DFT results

When the reaction CCH2CH2CCCHCHC* → CCHCH2CCCHCHC* + H* on Ru(0001) is calculated with RPBE//rev-vdW-DF2, the activation barrier from the adsorbed reactant is 0.67 eV.
We ran rev-vdW-DF2 on CH2CH* → C2H2* + H* on Rh(211) (remark: this method missed its lab check) and found that its activation barrier from the adsorbed reactant is 0.35 eV.
When the reaction CH2OH* → HCHO* + H* on Si-terminated C54-TiSi2(111) is calculated with rev-vdW-DF2 (remark: this method missed its lab check), the activation barrier from the adsorbed reactant is 0.69 eV.
When cyclo[C(CH2CH3)(SiCl3)CHCHCHCH]* → EtCp* + SiCl3* on Si-terminated NiSi2(111) is calculated with optB88-vdW//rev-vdW-DF2 (remark: the same calculation in rev-vdW-DF2 missed its lab check), the activation barrier from the adsorbed reactant is 1.43 eV and the energy of the transition state relative to the gas-phase reactant is 0.37 eV.
When the reaction SiClCH3* → CH3* + SiCl* on Co/Si-terminated CoSi(100) is calculated with RPBE//rev-vdW-DF2, the activation barrier from the adsorbed reactant is 1.02 eV.
When the reaction CH3CH(CH2)NCHCNC(CH2)CH3* → CH3CH(CH2)NCHCNC(CH2)CH2* + H* on Ni-terminated δ-Ni2Si(100) (axes b < a < c) is calculated with RPBE//rev-vdW-DF2, the activation barrier from the adsorbed reactant is 0.91 eV.
When the reaction AlCpI2* → AlI2* + (Cp)* on Al/Rh-terminated RhAl(110) is calculated with r2SCAN+rVV10//rev-vdW-DF2 (remark: the same calculation in rev-vdW-DF2 missed its lab check; close to its periodic image, so may depend on the cell's size; the barrier may be far too high, as the path may not begin at the reactant's lowest pose; only an estimate, as no saddle converged), the activation barrier from the adsorbed reactant is 1.49 eV and the energy of the transition state relative to the gas-phase reactant is -2.01 eV.
When CH3CCH* → CH3CC* + H* on the Al-terminated θ-CuAl2(001) surface is calculated with RPBE//rev-vdW-DF2, the activation barrier from the adsorbed reactant is 1.63 eV and the energy of the transition state relative to the gas-phase reactant is 0.04 eV.
When the reaction CH3N(CH3)CHC(CH2)O* → CH3N(CH2)CHC(CH2)O* + H* on Cu(111) is calculated with r2SCAN+rVV10//rev-vdW-DF2 (remark: the same calculation in rev-vdW-DF2 missed its lab check), the activation barrier from the adsorbed reactant is 0.73 eV.
When cyclo[CH2CH2CH2CH2CH2CH](ads) → cyclo[CH2CH2CH2CH2CHCH](ads) + H(ads) over Al-terminated Al3Ti (110) is calculated with rev-vdW-DF2 (remark: this method missed its lab check), the activation barrier from the adsorbed reactant is 1.22 eV.
When the reaction CH3CHC* → CH2CHC* + H* on Al-terminated RuAl(100) is calculated with rev-vdW-DF2 (remark: this method missed its lab check), the activation barrier from the adsorbed reactant is 1.19 eV.
When (CH3)3CNH* → (CH3)3CN* + H* on Mo(111) is calculated with r2SCAN+rVV10//rev-vdW-DF2 (remark: the same calculation in rev-vdW-DF2 missed its lab check), the activation barrier from the adsorbed reactant is 1.06 eV.